First-principles data

| compound | space group | functional | static permittivity |
|---|---|---|---|
| monoclinic TaSbO4 | P2_1/c | r²SCAN | 17 |